Simulation summary

r²SCAN predicts that an In atom (bonded to 4 O at 2.00 to 2.10 Å) in amorphous oxide with a metal composition of In:Ga:Zn = 2:2:1 (defect-free, quenched sample 4) (remark: such values missed their lab check, which had only other elements; a learned potential made the glass) has a ¹¹⁵In quadrupolar coupling constant C_Q of -331 MHz and an EFG asymmetry parameter η of 0.44.